DFT results

CsNaZn2Sb2 (P-3m1, #164) / SevenNet-l3i5 (machine-learned potential) / B0: 23 GPa
Li2SnSe3 (Imm2, #44) / PBEsol / B0: 29 GPa